First-principles data

NbO2I [Ama2]; rev-vdW-DF2; density: 5.39 g/cm^3; formation energy ΔE_cp relative to the most competing phases: -17 meV per atom
Mo2Be [I4/mcm]; r²SCAN; density: 8.57 g/cm^3; formation energy ΔE_cp relative to the most competing phases: 76 meV per atom; energy of cohesion: 5.11 eV per atom; total density of states (TDOS) at E_F: 0.42 per eV per atom
Zn2ZrSc [Fm-3m]; GGA-PBEsol; density: 6.20 g/cm^3; total density of states (TDOS) at E_F: 0.99 per eV per atom
NbOBrCl [C2/c]; r²SCAN; density: 4.03 g/cm^3; formation energy ΔE_cp relative to the most competing phases: 3 meV per atom; energy of cohesion: 4.90 eV per atom
Na2PtS2 [Cmc21]; r²SCAN+rVV10; density: 5.16 g/cm^3; formation energy ΔE_cp relative to the most competing phases: -23 meV per atom; energy of cohesion: 3.92 eV per atom
Na2MgPO4F [Pbcn]; r²SCAN; density: 2.96 g/cm^3; formation energy ΔE_cp relative to the most competing phases: -34 meV per atom; energy of cohesion: 4.96 eV per atom
Rb2(BF4)(HF2) [R3m]; r²SCAN+rVV10; density: 2.91 g/cm^3; formation energy ΔE_cp relative to the most competing phases: 63 meV per atom; energy of cohesion: 4.45 eV per atom
Sr4H4I3Br [P4mm]; r²SCAN+rVV10; density: 4.56 g/cm^3; formation energy ΔE_cp relative to the most competing phases: 9 meV per atom; energy of cohesion: 3.35 eV per atom
Zr3P2Te2 [R-3m]; r²SCAN+rVV10; density: 5.99 g/cm^3; formation energy ΔE_cp relative to the most competing phases: 16 meV per atom; energy of cohesion: 5.65 eV per atom; total density of states (TDOS) at E_F: 0.36 per eV per atom
IrCaO3 [Cmcm]; r²SCAN; density: 8.24 g/cm^3; energy of cohesion: 5.45 eV per atom; total density of states (TDOS) at E_F: 0.238 per eV per atom
KSbTe2 [C2/c]; r²SCAN+rVV10; density: 4.44 g/cm^3; formation energy ΔE_cp relative to the most competing phases: 25 meV per atom; energy of cohesion: 2.77 eV per atom
BiDyO3 [R3c]; r²SCAN; density: 8.80 g/cm^3; formation energy ΔE_cp relative to the most competing phases: 44 meV per atom
Sr2TlSbO6 [R-3]; r²SCAN; density: 7.07 g/cm^3; formation energy ΔE_cp relative to the most competing phases: 14 meV per atom; energy of cohesion: 4.64 eV per atom
TaBi2LiO6 [R3]; r²SCAN; density: 8.73 g/cm^3; energy of cohesion: 5.16 eV per atom
BiBaRa [Imm2]; r²SCAN+rVV10; density: 6.80 g/cm^3; energy of cohesion: 3.08 eV per atom
Ga3BeOs2Ti3 [P-62m]; r²SCAN; density: 9.42 g/cm^3; formation energy ΔE_cp relative to the most competing phases: 144 meV per atom; energy of cohesion: 5.19 eV per atom; total density of states (TDOS) at E_F: 0.39 per eV per atom
ScAl3O6 [P1]; r²SCAN; density: 2.70 g/cm^3; formation energy ΔE_cp relative to the most competing phases: 150 meV per atom; energy of cohesion: 6.48 eV per atom
TiO [Fm-3m]; r²SCAN; density: 5.36 g/cm^3; formation energy ΔE_cp relative to the most competing phases: 293 meV per atom; energy of cohesion: 6.27 eV per atom; total density of states (TDOS) at E_F: 0.53 per eV per atom [measured: density = 4.88 g/cm³ (cubic NaCl type), cohesive energy = 6.4335 eV per atom (cubic, 0 K)]
4H-PbI2; rev-vdW-DF2; density: 6.00 g/cm^3; formation energy ΔE_cp relative to the most competing phases: -634 meV per atom [measured: PbI2 (P-3m1): density = 6.16 g/cm³ (specific gravity)]
InBi [Pm-3m]; r²SCAN+rVV10; density: 9.43 g/cm^3; energy of cohesion: 2.51 eV per atom; total density of states (TDOS) at E_F: 0.52 per eV per atom
Li2MnWO6 [R3]; r²SCAN; density: 6.14 g/cm^3; formation energy ΔE_cp relative to the most competing phases: 51 meV per atom; energy of cohesion: 5.39 eV per atom
Hg3ZrNa2 [P4/mmm]; r²SCAN; density: 8.78 g/cm^3; formation energy ΔE_cp relative to the most competing phases: 65 meV per atom; energy of cohesion: 1.73 eV per atom; total density of states (TDOS) at E_F: 0.47 per eV per atom
GaKH4 [I4_1/amd]; r²SCAN+rVV10; density: 2.19 g/cm^3; formation energy ΔE_cp relative to the most competing phases: 12 meV per atom; energy of cohesion: 2.46 eV per atom
Pr2MgPd4Ag2 [C2/m]; r²SCAN; density: 8.85 g/cm^3; formation energy ΔE_cp relative to the most competing phases: 88 meV per atom; total density of states (TDOS) at E_F: 0.42 per eV per atom
MgPbAgF7 [Imma]; r²SCAN; density: 4.86 g/cm^3; energy of cohesion: 3.79 eV per atom
CdCs2Te2 [Pbam]; r²SCAN+rVV10; density: 4.41 g/cm^3; energy of cohesion: 2.52 eV per atom
Ag2SrSb2 [I4/mmm]; r²SCAN; density: 6.89 g/cm^3; formation energy ΔE_cp relative to the most competing phases: 36 meV per atom; energy of cohesion: 3.02 eV per atom; total density of states (TDOS) at E_F: 0.21 per eV per atom
HfTiO [P3m1]; r²SCAN; density: 9.75 g/cm^3; formation energy ΔE_cp relative to the most competing phases: 123 meV per atom; energy of cohesion: 6.50 eV per atom; total density of states (TDOS) at E_F: 0.27 per eV per atom
ZnF2 [Pbcn]; r²SCAN; density: 5.05 g/cm^3; formation energy ΔE_cp relative to the most competing phases: -2556 meV per atom; energy of cohesion: 3.66 eV per atom [measured: ZnF2 (P42/mnm): cohesive energy = 244.8 kcal/mol (298 K, atomization enthalpy); ZnF2 (tetragonal, P42/mnm): density = 4.84 g/cm³]
α-MoSi2 [I4/mmm]; r²SCAN; density: 6.30 g/cm^3; energy of cohesion: 5.46 eV per atom; total density of states (TDOS) at E_F: 0.07 per eV per atom [measured: density = 6.2 g/cm³ (ceramic, true density)]
rhombohedral Sn2K2O3; r²SCAN; density: 4.05 g/cm^3; formation energy ΔE_cp relative to the most competing phases: 5 meV per atom; energy of cohesion: 3.98 eV per atom [measured: density = 3.98 g/cm³ (rhombohedral)]
Zr3LiP4 [Cmmm]; GGA-PBEsol; density: 4.70 g/cm^3; total density of states (TDOS) at E_F: 0.26 per eV per atom